Calculated properties

Ta₂AlScO₈ (Cmmm), (010) surface plane, t_film = 10.1 Å by DFT-PBEsol -> calculated smallest direct gap 2.090 eV
MoNb₂Ti (Fm3̄m) by DFT (r2SCAN) -> lattice constant a 6.473 Å, density 8.073 g/cm³, mean distance to the nearest neighbour 2.803 Å, shortest distance between two atoms 2.803 Å
Ir₃Ba₂O₉ (I23), F_O center (site 1 of 2), 1-in-18 replacement by DFT-PBEsol -> density of states within about 0.4 eV of the Fermi level 0.533 states/eV per atom
GaNaGeO₄ (I4̄), Sn_Ga center, 1-in-5 replacement by DFT-PBEsol -> substitution energy 2.42 eV
VS₂ (Cmce), ultrathin sheet, 1 ML by r²SCAN+D3(BJ) -> electron affinity 5.77 eV
AlB2-type MoB₂, Lu_Mo center, 12.5% Lu doping by DFT (r2SCAN) -> lattice constant a 3.039 Å, lattice constant c 3.350 Å, mean distance from the doped site to its 12 nearest neighbours 2.455 Å, change in volume per atom 2.332 %
In₈IrCu₃ (Pm3̄m) by PET-MAD-S 1.6 (machine-learned potential) -> transverse speed of sound in a polycrystal 1.860 km/s, elastic Debye temperature 225.0 K
HfSSe (C2/m), ultrathin sheet, 5 monolayers by DFT (r2SCAN) -> electron effective mass 0.39 electron masses
SnSi₆CGe₆ (P1), neutral V_Si center (site 3 of 6), 28 atoms per supercell by DFT (r2SCAN) (remark: doubtful: the result may have an error that comes from the set-up or the analysis) -> mean outward shift of the defect site's first shell of neighbours 0.491 Å
Zn₂SiO₄-V by hybrid DFT (HSE06) -> calculated widest gap near the Fermi level 4.199 eV, calculated gap between filled and empty levels 4.199 eV; vs measured: Zn2SiO4 (willemite, R-3): band gap = 5.4 eV
Cu4In3Sn (Pmm2), Pb substituting for In (site 2 of 3), 1 in 12 by hybrid DFT (HSE06) -> density of states within about 0.4 eV of the Fermi level 0.275 states/eV per atom
Mo₂WSe₆, neutral Mo_Se center (next to 2 Mo and 1 W) in a sheet, 27 atoms per supercell by hybrid DFT (HSE06) (remark: doubtful) -> calculated widest gap near the Fermi level 1.306 eV
HfZrVS6, sheet by hybrid DFT (HSE06) -> ionization energy 6.56 eV
ordered In₀.₈Al₀.₂As₀.₆Sb₀.₄ (R3m), (112̄0) surface plane, t_film = 8.7 Å by HSE12 -> calculated band gap 1.68 eV
AlAu₈ (I4/mmm), (101) surface plane, t_film = 14.4 Å by DFT (LDA) (remark: doubtful: it includes the strain energy of another functional's geometry) -> surface energy 1.63 J/m²
ordered CuGa₀.₅Al₀.₅S₂ (I4̄2m), Zn_Cu center, 10% Zn doping by DFT-PBEsol -> calculated widest gap near the Fermi level 0.785 eV, calculated gap between filled and empty levels 0.000 eV
FeCoScGe₂ (I4̄m2) by DFT (r2SCAN) -> density of states within about 0.4 eV of the Fermi level 0.640 states/eV per atom
W₃HfC₄ (C2/m), (010) surface plane, t_film = 4.7 Å by HSEsol+SOC -> density of states within about 0.2 eV of the Fermi level 0.473 states/eV per atom
CrSbSe₃ (Pnma), Ni_Cr center, 1-in-8 replacement by r²SCAN+rVV10 -> net spin moment of the cell 22 μB, largest spin moment on one atom 3.065 μB
GaIrV₆ (Pm3̄), Li_Ga center, 1-in-4 replacement by DFT-PBEsol -> density of states within about 0.4 eV of the Fermi level 0.954 states/eV per atom
ordered Hg₀.₁₂₅Zn₀.₈₇₅Se₀.₁₂₅Te₀.₈₇₅ (Pm), Bi_Te center (site 3 of 7), 1-in-14 replacement by DFT (LDA) (remark: doubtful: it includes the strain energy of another functional's geometry) -> substitution energy 1.49 eV
HfSbS₄, P_S center (next to 2 Hf and 1 Sb) in a sheet, 1-in-24 replacement by r²SCAN+SOC -> density of states within about 0.4 eV of the Fermi level 0.236 states/eV per atom
hexagonal LaBr₃, (0001) surface plane, t_film = 15.6 Å by r²SCAN+D4 -> electron affinity 3.39 eV
Ta2W2S7Se (Cm), P substituting for S (site 7 of 7), 1 in 21 by DFT (LDA) -> density of states within about 0.4 eV of the Fermi level 0.354 states/eV per atom